Calculated properties

| compound | space group | case | functional | remark | result |
|---|---|---|---|---|---|
| reaction Hf(MeCp)2* → Hf(cyclo[C(CH2)CHCHCHCH])(MeCp)* + H* on Hf/N-terminated HfN(100) | - | - | harmonic transition-state theory on r²SCAN+rVV10//rev-vdW-DF2 | the same calculation in rev-vdW-DF2 missed its lab check on barriers; the barrier may be too low, as DFT didn't follow the whole path | lg(k_fwd/s⁻¹) at 200 °C 8.0; lg(k_fwd/s⁻¹) at 300 °C 8.8; lg(k_fwd/s⁻¹) at 400 °C 9.4 |
| m-zirconium dioxide | - | nearest-neighbor Y_Zr–Si_Zr pair, charge 0, spin 1/2, about C1 symmetry, nucleus: Si with 4 O at 1.63 to 1.69 Å, part of the defect, 3.23 Å from the atom with the most spin | DD-PBE0 on HSE06 geometries | a lower, rearranged state exists; the isotropic part lacks core polarization | isotropic part of the ²⁹Si hyperfine tensor 0.75 MHz; axial component b of the ²⁹Si hyperfine tensor (A∥ = a + 2b) -0.28 MHz |
| hexagonal lanthana | - | point defect Sb_La, overall spin moment 0 μB when the defect charge is +2, 1 μB when it is +1, metastable arrangement when it is +2 | HSE06 hybrid DFT | one charge is never the lowest (negative U); such values missed their lab check | emission linewidth at 0 K for electron capture by the +2 charge state 0.54 eV |
| TiSi2 | Cmcm | cleavage on the (110) plane, C49 structure, axes a < c < b, cut between atomic planes 0.70 Å apart, with Ti outermost on both sides | r²SCAN+rVV10 on r²SCAN geometries | not checked against measurements; r2SCAN probably overstates the clean faces' magnetism | ideal work of separation to form two surfaces relaxed with (1×1) periodicity 4.38 J m-2; rigid decohesion energy (sum over both surfaces, no relaxation) 4.80 J m-2; maximum traction under rigid separation (estimated at the r2SCAN peak-traction opening) 29.8 GPa |
| α-cristobalite SiO2(101) slab with 4.9 single Si–OH groups per square nanometer of surface | - | reaction Ta-O-H* + ZnEt2 → Ta-O-ZnEt* + C2H6 (next cycle's ligand exchange; following O-H* + TaCl5 → O-TaCl4* + HCl and then O-TaCl4* + H2O → O-TaCl3(OH)* + HCl and then O-TaCl3(OH)* + H2O → O-TaCl2(OH)2* + HCl and then O-TaCl2(OH)2* + H2O → O-TaCl(OH)3* + HCl and then O-TaCl(OH)3* + H2O → O-Ta(OH)4* + HCl; the grafted Ta is bonded to one O and one OH of the surface), slab area 1.63 nm² per cell | transition-state theory on HSE06-D3(BJ)//r²SCAN+rVV10 with a ωB97M-V cluster correction | r2SCAN+rVV10 missed its lab check on barriers | log_10 r for barrier crossing from the gas phase (r in s⁻¹ per unoccupied site, p = 1 Torr, T = 200 °C) 4.2; log_10 r for barrier crossing from the gas phase (r in s⁻¹ per unoccupied site, p = 1 Torr, T = 300 °C) 3.4; log_10 r for barrier crossing from the gas phase (r in s⁻¹ per unoccupied site, p = 1 Torr, T = 400 °C) 2.9; log10 of the rate constant (s⁻¹) for reaction from the adsorbed state at 100 °C 8.3; log10 of the rate constant (s⁻¹) for reaction from the adsorbed state at 200 °C 9.2; log10 of the rate constant (s⁻¹) for reaction from the adsorbed state at 300 °C 9.7 |
| cubic diamond (carbon) | - | nearest-neighbor S_C–N_C pair, charge +2, spin 1/2, about C3v symmetry, nucleus: C with 4 C at 1.52 to 1.55 Å, 2.3 Å from the atom with the most spin, mean of 3 alike | DD-PBE0 on HSE06 geometries | - | carbon-13 contact hyperfine coupling 8.54 MHz; ¹³C anisotropic hyperfine parameter b (A∥ = a + 2b) 1.54 MHz; spin density integrated over the atom's Voronoi cell 0.010 electrons |
| interstitial O near the interface of orthorhombic Hf0.5Zr0.5O2(100) on amorphous SiO2 | - | 3.0 Å into the orthorhombic Hf0.5Zr0.5O2 from interface 2, bonded to 1 Hf + 2 Zr at charge +1, bonded to 1 Hf + 2 Zr at charge -2, Fermi level at the VBM of orthorhombic Hf0.5Zr0.5O2, against O2 molecules | HSE06 hybrid DFT | one site in one model; the defect moves or rebonds away from this site; not checked against measurements | E^f (q = 0) 1.29 eV |
| 4H-SiC | P63mc | Cl on C's site next to Mg on Si's site, 4H polytype, charge 0, spin 1/2, on the hexagonal site of C and the quasi-cubic site of Si, about C1 symmetry | PBEsol on HSE06 geometries | - | summed spin population Σρ(C) 0.29 electrons; summed spin population Σρ(Cl) 0.02 electrons; summed spin population Σρ(Mg) 0.00 electrons; summed spin population Σρ(Si) 0.68 electrons |
| homogeneous gas-phase abstraction Al(CH3CH(CH3)O)(CH3)2 + Cl ⟶ Al(CH3CH(CH2)O)(CH3)2 + HCl | - | - | collision-limit rate theory on ωB97M-V//ωB97X-D3(BJ) | no saddle was found, and the real rate may be far lower; the pair may be trapped as a complex | upper limit to log₁₀ k at 100 °C (high-pressure limit, k in cm³ molecule⁻¹ s⁻¹) -9.4; upper limit to log₁₀ k at 200 °C (high-pressure limit, k in cm³ molecule⁻¹ s⁻¹) -9.3; upper limit to log₁₀ k at 300 °C (high-pressure limit, k in cm³ molecule⁻¹ s⁻¹) -9.3; upper limit to log₁₀ k at 400 °C (high-pressure limit, k in cm³ molecule⁻¹ s⁻¹) -9.3 |
| bixbyite indium(III) oxide | - | point defect Te_O, overall spin moment 0 μB when the defect charge is +6, 1 μB when it is +5, metastable arrangement when it is +6 | HSE06 hybrid DFT | it has rearranged away from the named sites; a lower state was found; one charge is never the lowest (negative U); an unsure charge correction; one vibration describes it poorly; the host also self-traps holes; such barriers missed their lab check, and real ones can be far lower | classical thermal barrier for hole capture from the 1D configuration-coordinate model, starting charge state +5 0.03 eV |
| unsupported (100) thin film of fluorite-structured CeO2 (Fm-3m) with 6 cation layers | - | lateral cell dimensions optimized, as-cut areas used, no adsorbates | HSE06 on r²SCAN+rVV10 geometries | not checked against measurements | surface energy γ (mean of both faces) 1.34 J m-2; energy relative to bulk cubic fluorite (Fm-3m) 411.7 meV per cation; magnitude of the vacuum-level step across the film 0.00 eV |
| θ-aluminum oxide | No. 12 | point defect Mg_Al, charge 0, spin 1/2, on the Al site with 6 O at a mean 1.93 Å, about C1 symmetry, nucleus: O with 3 Al at 1.76 to 1.90 Å, 2.94 Å from the atom with the most spin | PBEsol on HSE06 geometries | HSE06, which gave the structure, may spread the hole too far | isotropic part of the ¹⁷O hyperfine tensor -4.63 MHz; ¹⁷O anisotropic HFCC A_aniso (A∥ = A_iso + 2A_aniso) -8.45 MHz; ¹⁷O quadrupole coupling constant 1.95 MHz; spin density integrated over the atom's Voronoi cell 0.053 electrons |
| pristine Si(100) in the p(2×2) asymmetric-dimer structure | - | one impact of a neutral 50 eV Ar atom, θ = 30°, impact parameters 0.69 Å to the topmost Si and 1.27 Å to Si at 1.4 Å below the top, T = 0 K, depth z positive into the slab from the highest host atom, z < 0 above it | r²SCAN molecular dynamics | one trajectory, not a mean | instantaneous depth of the bombarding particle 24.8 fs into the trajectory -0.11 Å; instantaneous depth of the bombarding particle 32.3 fs into the trajectory 0.38 Å; instantaneous depth of the bombarding particle 94.3 fs into the trajectory 2.03 Å; instantaneous depth of the bombarding particle 229.3 fs into the trajectory 2.31 Å; instantaneous depth of the bombarding particle 376.3 fs into the trajectory -0.64 Å; instantaneous depth of the bombarding particle 520.3 fs into the trajectory -3.49 Å |
| monoclinic hafnia | No. 14 | nearest-neighbor Ti_Hf–F_O pair, charge -1, spin 1, on the O site with 3 Hf at a mean 2.08 Å, about C1 symmetry, nucleus: O with 2 Hf at 1.98 to 2.06 Å and 1 Ti at 2.13 Å, 2.13 Å from the atom with the most spin | DD-PBE0 on HSE06 geometries | - | isotropic part of the ¹⁷O hyperfine tensor 1.64 MHz; ¹⁷O anisotropic HFCC A_aniso (A∥ = A_iso + 2A_aniso) -0.57 MHz; spin density integrated over the atom's Voronoi cell 0.021 electrons |
| amorphous GaZnO_x (Ga/Zn = 1/2) | - | Zn atom (bonded to 4 O; 2.96 Å from the defect) at interstitial H (charge -1; as H on metal; nearest metals Zn at 1.7 Å, Zn at 1.8 Å, Zn at 2.7 Å, Zn at 3.0 Å and Zn at 3.3 Å) | r2SCAN meta-GGA | such values missed their lab check; a learned potential made the glass; usually not the lowest form at this charge; includes a lasting rearrangement of the glass | C_Q(⁶⁷Zn) 34.1 MHz; quadrupole asymmetry parameter η 0.29 |
| bare Co(0001) surface | - | surface Co atom (bonded to 9 Co, and to Cl of the adsorbate; 0.1 Å above the adsorbate-free surface's top heavy atom; one of 4 alike) beside intact adsorbed HfCp2Cl2, adsorbed at an areal density of 1.19/nm² | PBEsol ΔSCF on r²SCAN+rVV10 geometries | its lab check passed, but had no case like this; its calibration, in a metal, may not carry over; about the mean of a spin-split line | Co 2p3/2 binding energy (referenced to the Fermi level, calibrated to one measured line) 778.12 eV |
| AlN (aluminum nitride) | No. 216 | sheared along [-1-12] on (111), cell otherwise free to relax | RPBE | - | shear stress (true) at 1.4% applied shear strain 1.21 GPa; shear stress (true) at 3.5% applied shear strain 3.19 GPa; shear stress (true) at 7% applied shear strain 6.88 GPa; shear stress (true) at 10.5% applied shear strain 11.0 GPa; shear stress (true) at 14% applied shear strain 15.4 GPa; shear stress (true) at 17.5% applied shear strain 19.8 GPa |
| rutile TiO2 with 2 Ti replaced by Y and 1 oxygen vacancy in a supercell of 8 formula units | - | lowest-energy configuration found, (101) film coherently strained to SnO2, space group P1, ideal rutile axes | r²SCAN+rVV10 | not checked against measurements; the film keeps a shear from its dopants' order; undoped rutile TiO2 comes out much too soft; includes local shifts around the defects | P_ion (formal charges) 10.3 μC/cm2 |
| wurtzite zinc(II) oxide | - | point defect Mo_Zn, charge +2, spin 1, about C3v symmetry, nucleus: Mo with 5 O at 1.91 to 2.19 Å, part of the defect and with the most spin | PBEsol on HSE06 geometries | - | spin density integrated over the atom's Voronoi cell 1.499 electrons |
| reaction Mo((CH3)3CN)2(N(CH3)2)2* → Mo((CH3)3CN)(N(CH3)2)2* + (CH3)3CN* on Si-terminated tetragonal MoSi2(112) precovered with 2.4 N(CH3)2 per nm² | - | cell cross-section 1.65 nm^2 | rev-vdW-DF2 | this method missed its lab check on clean surfaces' barriers; the surface itself rearranges; the layer rearranges into a higher form than its reference, and a lower one may exist | E_a from the adsorbed reactant 2.10 eV; apparent activation energy relative to the gas-phase reactant -0.08 eV |
| beta-silicon nitride | No. 176 | nearest-neighbor H_i–H_i pair, total magnetic moment 0 μB for q = +2 and 1 μB for q = +1 | r2SCAN meta-GGA | one charge is never the lowest (negative U); the pair isn't bound at some charges; such values missed their lab check | reorganisation energy λ for q = +2, starting at the q = +1 equilibrium geometry 3.98 eV |
| reaction of SiCl(CH3)3 with HBr to form SiBr(CH3)3 and HCl in the gas phase | - | - | ωB97X-D3(BJ) | - | molar activation entropy from infinitely separated reactants along the singlet reaction path at 1 bar and 298 K -138.1 J/(mol K); zero-point vibrational energy contribution to the enthalpy of activation from separated reactants along the singlet path 1.6 kJ/mol |
| vacuum-separated Hf0.5Zr0.5O2 (001) slab containing 6 cation planes and constructed from the tetragonal structure (space group P42/nmc) | - | orientation given in the axes of a 3.6 × 3.6 × 5.2 Å cell, Hf planes alternating with Zr planes, 4 H2O per surface, in-plane cell area 26 Å² | r²SCAN+rVV10 | this method missed its lab check; it may have no barrier to the lower form; only metastable | surface energy γ (mean of both faces, relative to the crystal and free H2O at 0 K) -0.90 J m-2 |
| vacancy-compensated Al-doped Pca2₁ ZrO2 (Al on 6.25% of cation sites, vacancies on 1.56% of O sites) with the dopants filling adjacent cation planes normal to b in turn | - | Pbcm-mediated uniform switching, O displaced through the metal planes, Zr30Al2O63 supercell, no external stress | r²SCAN+rVV10 | - | average relative displacement of anions and cations on polarization reversal 0.802 Å; path-averaged Z* per anion -2.00 e |
| amorphous mixed oxide of indium, gallium and zinc in the atomic proportions 1:4:1 | - | O atom (bonded to 3 Ga; 2.63 Å from the defect) at interstitial H (charge -1; as H on metal; nearest metals Zn at 1.6 Å, Ga at 1.8 Å, Ga at 2.4 Å, Ga at 2.8 Å and Ga at 2.9 Å) | LAK on r²SCAN geometries | such values missed their lab check; a learned potential made the glass; usually not the lowest form at this charge; includes a lasting rearrangement of the glass | ¹⁷O quadrupolar coupling constant C_Q 6.10 MHz |
| the aqueous cleavage of the Si-H bond of Si(SiH3)2(OH)-H (a cluster model of silicon) by OH⁻ | - | 3 further explicit waters, etchant at 1 mol/L, associative path | DLPNO-CCSD(T)/CBS//B3LYP-D4 plus ωB97M-V/SMD solvation | this method missed its lab check; in ωB97M-V/SMD it lies below a neighboring minimum, so is no barrier from that side | free energy of the H-transfer transition state TS3 relative to the isolated reactants at 25 °C 32.8 kJ/mol |
| the gas-phase dissociative electron attachment e⁻ + MnCp(CO)2(PH3) → MnCp(CO)2⁻ + PH3 | - | - | r²SCAN-D4//ωB97X-D3(BJ) | not checked against measurements; the double hybrid and the other functionals disagree | minimum energy thermochemically required for the reaction at 0 K 0.13 eV |
| thermal ALD of Ir on Ir(100) using CpIr(COD) and H2O | - | doses: 10 Pa for 2 s then 100 Pa for 10 s, with 5 s purges, cod: 1,5-cyclooctadiene | a mean-field microkinetic model on r²SCAN+rVV10//rev-vdW-DF2 (worse than guessing on published processes) | this model missed its lab check; the model has no sink for the precursor's carbon, so any that stays limits growth; near this end, the cycles swing, perhaps falsely, and their mean is taken | lower bound of the atomic layer deposition temperature window, scanned over 50–400 °C 275 °C |
| SiH3Cl adsorbed on Ni/Si-terminated NiSi(111) precovered with 1.9 (EtCp) per nm² | - | 1.54 nm² cell | optB88-vdW//rev-vdW-DF2 | the same calculation in rev-vdW-DF2 missed its lab check on clean surfaces; an adsorbed state may be short-lived | energy of adsorption (negative = exothermic) -0.49 eV |
| pre-reaction complex of the gas-phase protolysis Ga(NH2)F2 + NH3 → Ga(NH2)2F + HF | - | spin singlet | r²SCAN-D4//ωB97X-D3(BJ) | not checked against measurements | relative enthalpy at 298 K (vs. separated reactants) -123.3 kJ/mol |
| NH adsorbed on Al/Co-terminated CoAl(110) precovered with 6.6 AlCl per nm² | - | 0.91 nm² cell | r²SCAN+rVV10//rev-vdW-DF2 | the same calculation in rev-vdW-DF2 missed its lab check on clean surfaces; the slab's lower magnetic state isn't used | formation energy relative to NH3(g) and H2(g) -0.23 eV; adsorption energy difference from the bare surface (positive if weaker) 0.30 eV |
| the reaction AlH3(N(CH3)3)* → AlH2(N(CH3)3)* + H* on Al-terminated Ni2Al3(10-11) | - | - | harmonic transition-state theory on r²SCAN+rVV10//rev-vdW-DF2 | the same calculation in rev-vdW-DF2 missed its lab check on barriers | lg(k_fwd/s⁻¹) at 200 °C 7.9; lg(k_fwd/s⁻¹) at 300 °C 8.9; lg(k_fwd/s⁻¹) at 400 °C 9.7; log10 of the reverse rate coefficient in s⁻¹ per surface site at 300 °C, for unit coverages of the reacting species 9.6; log10 of the reaction probability per gas-surface collision at 300 °C 0.0 |